Within r²SCAN+rVV10, Ca4Cd2As2Te3 in P-3m1 is found to have a crystal density of 4.92 g/cc, an energy above the convex hull of competing phases of 3 meV atom⁻¹ and a cohesive energy of 3.67 eV atom⁻¹.
A (11-1)-oriented surface of ordered Hf0.5Zr0.5O2 in P-1 (against: InP) was studied in HSE06, as a correction to r²SCAN, where its IP (HSE06) equals 7.89 eV and its HSE06 electron affinity equals 2.52 eV.
Within r²SCAN, RhGe in Pnma is found to have a crystal density of 9.65 g/cc, an energy above the convex hull of competing phases of -58 meV atom⁻¹, a cohesive energy of 5.22 eV atom⁻¹ and a density of states at the Fermi level of 0.46 per eV per atom. In experiments on RhGe (Pnma), the density is 9.7 g/cm³ (calculated from X-ray cell).
Li3CuO2 in I-42d was studied in r²SCAN, where its magnetic moment per atom equals 0.0 Bohr magnetons per atom.